Simulation summary

We ran r²SCAN on a Hf-for-Ti substitution (Hf_Ti) (site 5 of 5) in Ti7VSi8 (Pmmm) (Hf doping level: 14.3%) and found that its mean density of states in a window of roughly ±0.4 eV centred on E_F is 0.559 states/eV per atom.
When a neutral Ag monovacancy (V_Ag) in Pd6Au2Ag (C2/m) (36-atom supercell, referenced to the pure elements) is calculated with N12 (remark: doubtful: it includes the strain energy of another functional's geometry), the E_form is 1.71 eV.
When a neutral Pd monovacancy (V_Pd) in BaPdGe2 (R-3m) (52-atom supercell) is calculated with HSE, the mean density of states in a window of roughly ±0.4 eV centred on E_F is 0.273 states/eV per atom.
We ran DFT-LDA on Hf3TaNi2 (Fmm2) and found that its mean density of states in a window of roughly ±0.4 eV centred on E_F is 1.017 states/eV per atom.
When RuNiAl12 (Amm2) is calculated with HSEsol, the mean density of states in a window of roughly ±0.4 eV centred on E_F is 0.337 states/eV per atom.
When Z-phase NbCrN(110) (film 10.6 angstroms in thickness) is calculated with mBEEF, the electron work function is 3.76 eV.
When In2Ga2BAs5 (I-4m2) is calculated with r²SCAN, the lattice constant a is 3.965 angstrom and the c-axis length is 29.14 angstrom.
When Mn2GeSe4(101) (I-42m) (film 10.1 angstroms in thickness) is calculated with DFT-LDA (remark: not the ground state), the net spin moment is 1.41 μB per atom.
When V5Cr(10-10) (P63/mmc) (film 12.8 angstroms in thickness) is calculated with DFT-LDA (remark: doubtful: it includes the strain energy of another functional's geometry), the surface energy σ is 3.07 J m⁻².
When a Si-for-Ge substitution (Si_Ge) in Cu2CdGeSe2Te2 (C2) (site fraction 1/4) is calculated with DFT-LDA (remark: doubtful: it includes the strain energy of another functional's geometry), the substitutional energy is -0.18 eV.
When a Sb-for-Ir substitution (Sb_Ir) in B2 IrAl (Pm-3m) (site fraction 1/16) is calculated with GGA-PBEsol, the mean density of states in a window of roughly ±0.4 eV centred on E_F is 0.355 states/eV per atom.
When Ti6CuTeSe (P-6) is calculated with SG4, the volume per atom is 16.2 A^3/atom.
We ran HSE on a neutral Sc monovacancy (V_Sc) (site 4 of 4) in Sc4In2AlN7 (Cm) (42-atom supercell, referenced to the pure elements) (remark: doubtful: it includes the strain energy of another functional's geometry) and found that its E_form is 10.86 eV.
When IrAg2CuAl4 (P3m1) is calculated with GGA-PBEsol (remark: without LO-TO splitting), the highest phonon wavenumber at q = 0 (without LO–TO splitting) is 378 cm⁻¹.
We ran GGA-PBEsol on Pt2Co4NiIr3Al10 (Cm) and found that its volumetric mass density is 10.05 g/cm3, its ⟨d_NN⟩ is 2.487 angstrom, its lattice constant a is 17.11 angstrom, its cell length b is 4.169 angstrom, its c-axis length is 7.145 angstrom and its lattice angle β of the conventional cell is 97.05 °.
We ran DFT-LDA on In2GaTe2Se(100) (I4mm) (film 6.3 angstroms in thickness) and found that its mean density of states in a window of roughly ±0.2 eV centred on E_F is 0.316 states/eV per atom.